Calculated properties

formula  space group  case  functional  remark  result
MnPtSe2S2  #8  1/1 SL  LDA  doubtful: it relaxed to a cell whose proportions differ from the given one's by over 8%  reflectivity at 589 nm 52.02 %; RI at 589 nm 3.586; extinction coefficient k at 589 nm 2.977; RI at 193 nm 1.436; extinction coefficient k at 193 nm 1.507
TaVPd  #99  1/1 SL  r2SCAN  -  reflectivity at 589 nm 57.64 %; extinction coefficient k at 589 nm 3.572; RI at 193 nm 1.289; extinction coefficient k at 193 nm 2.490
W3Sn  #223  -  PBEsol  -  reflectivity at 589 nm 54.93 %; RI at 589 nm 4.370; RI at 193 nm 1.785; extinction coefficient k at 193 nm 2.235
Ir2SnGe  P-6m2  3 + 3 superlattice  r2SCAN  -  reflectivity at 589 nm 61.81 %; RI at 589 nm 2.119; extinction coefficient k at 589 nm 3.531; RI at 193 nm 1.885; extinction coefficient k at 193 nm 2.629